MS0 predicts that Al1 Ba2 Ga2 Si1 in P$\bar{4}$m2, no. 115 (remark: doubtful: it includes the strain energy of another functional's geometry) has an E$_{mix}$ (ref. BaGaAl and BaGaSi, both P4/nmm) of 13.72 meV atom⁻¹.
PBEsol+D3(BJ) predicts that Al1 Ba4 Ga4 Si3 in I$\bar{4}$2m, no. 121 (remark: doubtful: it includes the strain energy of another functional's geometry) has an E$_{mix}$ (ref. BaGaAl and BaGaSi, both P4/nmm) of 5.918 meV atom⁻¹.